Calculated properties

| compound | system | theory | remark | result |
|---|---|---|---|---|
| gaseous SiBr(OMe)2 | name: bromodimethoxosilicon | G0W0@ωB97X-D3(BJ)//ωB97X-D3(BJ) | not checked against measurements | binding energy of occupied level 19 (counted from the highest, with levels of like energy grouped) 31.4 eV; binding energy of occupied level 20 (counted from the highest, with levels of like energy grouped) 32.0 eV |
| gaseous Ta(NEt2)3 | name: tris(diethylamido)tantalum | G0W0@ωB97X-D3(BJ)//ωB97X-D3(BJ) | not checked against measurements | binding energy of occupied level 19 (counted from the highest, with levels of like energy grouped) 18.7 eV; binding energy of occupied level 20 (counted from the highest, with levels of like energy grouped) 20.6 eV; binding energy of occupied level 21 (counted from the highest, with levels of like energy grouped) 22.6 eV; binding energy of occupied level 22 (counted from the highest, with levels of like energy grouped) 24.2 eV; binding energy of occupied level 23 (counted from the highest, with levels of like energy grouped) 27.1 eV |